DFT results

r²SCAN predicts that CsCaAu2As2 (P-3m1) has an E_form of -0.7 eV atom⁻¹.
r2SCAN+rVV10 gives orthorhombic WO₃ (tungsten trioxide) (Pnma) a density of 7.86 g/cm^3 and a cohesive energy of 6.50 eV atom⁻¹. In the lab, WO3 (P21/c) shows a density of 7.16 g/cm³ (specific gravity) and a cohesive energy of 2439.8 kJ/mol (atomisation enthalpy at 298 K).